Simulation summary

Formula  System  Functional  Remark  Result
H-transfer step from adsorbed NH2NH to the Ru(0001) surface, NH2NH* → NH2N* + H*  -  r²SCAN+rVV10//rev-vdW-DF2  not checked against measurements  reaction energy relative to isolated adsorbed species, without coadsorbate interactions -0.27 eV
H transfer from adsorbed Hacac to the Co(0001) surface to form adsorbed acetylacetonate  Hacac: acetylacetone (enol), acac: acetylacetonate  rev-vdW-DF2  not checked against measurements  reaction energy relative to isolated adsorbed species, without coadsorbate interactions -0.69 eV
bare tungsten(110)  reaction Mo(cht)(CO)3 → C10H7MoO3* + H* (by C-H scission; Mo(cht)(CO)3 = tricarbonyl(cycloheptatriene)molybdenum) at a full inhibitor layer of acetic acid (bound by AcOH → C2H3O2* + ½ H2; 7.4 per nm²), less one molecule per cell,, 1.48 nm² supercell  rev-vdW-DF2//r²SCAN+rVV10  not checked against measurements; a product has no bond to the surface, and might desorb  reaction energy with the products still adsorbed, referenced to the separated reactants 0.27 eV
the reaction NbH2(Cp)* → NbH(Cp)* + H* on Si-terminated NbSi2(10-12)  -  RPBE//rev-vdW-DF2  this method puts whole depositions too far uphill; the surface itself rearranges  reaction energy relative to isolated adsorbed species, without coadsorbate interactions -0.41 eV
clean TiN(100)  reaction MoO2Br2 → MoO2Br2* (between the inhibitors) at a full inhibitor layer of aniline (bound by aniline → C6H6N* + ½ H2; 4.5 per nm²), 1.78 nm² supercell  optB88-vdW//r²SCAN+rVV10  not checked against measurements  reaction energy with the products still adsorbed, referenced to the separated reactants -2.26 eV
reaction MoHCp2* → MoH(Cp)* + (Cp)* on Mo(111)  -  r²SCAN+rVV10//rev-vdW-DF2  this method puts whole depositions too far uphill  reaction energy relative to isolated adsorbed species, without coadsorbate interactions -0.64 eV
methylated a-SiO2 (SiOCH model) with 2.8 Si-CH3 and 1.4 OH per nm²  reaction O-H* + SiMe2Cl2 → O-SiMe2Cl* + HCl (SiMe2Cl2 = dichlorodimethylsilane), 1.45 nm² supercell  ωB97M-V//r²SCAN+rVV10  not checked against measurements; one patch of a glass that a learned potential made; the slab may have a lower form  reaction energy with the products still adsorbed, referenced to the separated reactants -0.79 eV; E(separated products) − E(separated reactants) -0.48 eV; desorption energy of the gaseous by-product 0.31 eV
Rh(CH2CHCH2)3* dissociation into Rh(CH2CHCH2)2* and CH2CHCH2* on Rh(211)  -  RPBE//rev-vdW-DF2  this method puts whole depositions too far uphill  reaction energy relative to isolated adsorbed species, without coadsorbate interactions -1.50 eV
SiH3Br* dissociation into SiH3* and Br* on Si-terminated C54 TiSi2(111) with 17.6 Si adatoms per nm²  surface cell area 1.36 nm²  RPBE//rev-vdW-DF2  not checked against measurements; the surface itself rearranges; the layer rearranges into a lower form than its reference; the layer has a lower arrangement that the search missed; the search may have missed a lower arrangement of the layer  reaction energy relative to isolated adsorbed species, without coadsorbate interactions -1.45 eV
Si(100)-(2×1), with one Cl on each dimer atom  etch step (*Si)2(*SiCl)Si• + Br2(g) → (*Si)2(*SiCl)SiBr + Br(g) (the dangling bond taking Br from Br2), 1.18 nm² cell  rev-vdW-DF2//r²SCAN+rVV10  not checked against measurements; without the halogen atom's spin-orbit coupling  energy of reaction between the separated reactants and the separated products -1.19 eV; energy change from the separated reactants to the products as adsorbed, desorption not included -1.61 eV
bare Cu(111)  reaction MoO2Br2 → MoO2Br* + Br*, 0.88 nm² cell  optB88-vdW//r²SCAN+rVV10  not checked against measurements  reaction energy with the products still adsorbed, referenced to the separated reactants -1.54 eV
reaction SiH* → H* + Si* on Ni/Si-terminated NiSi(010) (axes b < a < c)  -  rev-vdW-DF2  not checked against measurements  reaction energy relative to isolated adsorbed species, without coadsorbate interactions -0.10 eV
reaction Ru(OH)* → Ru* + OH* on Ru/Si-terminated CsCl-type RuSi(110)  -  rev-vdW-DF2  this method puts whole depositions too far uphill  reaction energy relative to isolated adsorbed species, without coadsorbate interactions 0.40 eV
H-transfer step from adsorbed CH3CH(CH3)OH to the Ir(111) surface, CH3CH(CH3)OH* → CH3CH(CH2)OH* + H*  -  rev-vdW-DF2  not checked against measurements  reaction energy relative to isolated adsorbed species, without coadsorbate interactions -0.21 eV
the reaction Ru(C6H6)(chd)* → Ru(chd)* + C6H6* on Al-terminated RuAl(100)  chd: 1,3-cyclohexadiene  rev-vdW-DF2  this method puts whole depositions too far uphill  reaction energy relative to isolated adsorbed species, without coadsorbate interactions -2.46 eV
amorphous Al2O3 surface bearing 7.2 OH groups per nm²  reaction O-H* + PH3 → O-PH2* + H2, 1.11 nm² supercell  HSE06-D3(BJ)//r²SCAN+rVV10  not checked against measurements; one patch of a glass that a learned potential made; other bonds change too; the slab has a lower form  reaction energy with the products still adsorbed, referenced to the separated reactants -0.19 eV; E(separated products) − E(separated reactants) -0.11 eV; desorption energy of the gaseous by-product 0.09 eV